Formula & Symmetry & Method & Result \\
\hline
Ce$_{3}$PuO$_{8}$ & R$\bar{3}$m, rhombohedral & r²SCAN & electron effective mass for density of states calculations 16 m0; effective density of states in the conduction band at room temperature 1.6e+21 per cm³; energy of the next same-spin conduction band above the lowest conduction band 0.00 eV; effective hole mass 21 m0; hole density-of-states effective mass 8.7 m0; effective valence band density of states (300 K) 6.4e+20 per cm³ \\
ZrTiO$_{4}$ & C2/m, monoclinic & r²SCAN & electron effective mass for density of states calculations 4.8 m0; effective density of states in the conduction band at room temperature 2.6e+20 per cm³; energy distance from the lowest conduction band to the next 0.06 eV; effective hole mass 4.3 m0; hole density-of-states effective mass 6.6 m0; effective valence band density of states (300 K) 4.2e+20 per cm³ \\